Computed values

At the GGA-PBEsol level, Hg4TeSSe2 (space group P3m1, trigonal) (1/1 superlattice) shows a formation energy of -0.15 eV atom⁻¹.
At the GGA-PBE level, SnAlZnNa6 (space group C2/m, monoclinic) (2/2 superlattice) shows a formation energy of -0.03 eV atom⁻¹.
At the GGA-PBEsol level, W2ZrHfN4 (space group P-6m2, hexagonal) (2/2 superlattice) shows a formation energy of -1.10 eV atom⁻¹.
At the GGA-PBEsol level, Re3Ir (space group I4/mmm) shows a formation energy of -0.09 eV atom⁻¹.
According to WC, NbTaSi2C4 (space group P3m1, trigonal) (2/2 superlattice) (remark: doubtful: it includes the strain energy of another functional's geometry) has a formation energy of 0.08 eV atom⁻¹.
According to GGA-PBE, Ga2In2P2SbAs (space group P3m1, trigonal) (2/2 superlattice) has a formation energy of -0.22 eV atom⁻¹.
At the r²SCAN level, Zr2CSe MAX phase (space group P63/mmc) shows a formation energy of -1.43 eV atom⁻¹.
At the PW91 level, BiPd2AsBr2 (space group P21, monoclinic) (remark: doubtful: it includes the strain energy of another functional's geometry) shows a formation energy of -0.24 eV atom⁻¹.
According to optB88-vdW, Bi2AuAgBa2 (space group P-6m2, hexagonal) (1/1 superlattice) has a formation energy of -0.79 eV atom⁻¹.
At the PET-OMAD-S (machine-learned potential) level, BiAuBa (space group P63/mmc, hexagonal) shows a formation energy of -0.77 eV atom⁻¹.
At the GGA-PBEsol level, AlMoN2 (space group P3m1, trigonal) (remark: doubtful) shows a formation energy of -0.69 eV atom⁻¹.
According to SCAN, In4Sb3As (space group Cm, monoclinic) (remark: doubtful: it includes the strain energy of another functional's geometry) has a formation energy of -0.18 eV atom⁻¹.
At the r²SCAN level, Ni4GaGeAl2 (space group P4/mmm, tetragonal) (1/1 superlattice) (remark: doubtful: it includes the strain energy of another functional's geometry) shows a formation energy of -0.43 eV atom⁻¹.
At the LAK level, InAlGa2O6 (space group Cm, monoclinic) (1/1 superlattice) (remark: doubtful: it includes the strain energy of another functional's geometry) shows a formation energy of -2.40 eV atom⁻¹.
According to PET-OMAD-S (machine-learned potential), InTlCs2Cl6 (space group Fm-3m, cubic) (1/1 superlattice) has a formation energy of -1.53 eV atom⁻¹.
At the r²SCAN level, Sn2Pb2TeSSe2 (space group P4/mmm, tetragonal) (3/3 superlattice) shows a formation energy of -0.47 eV atom⁻¹.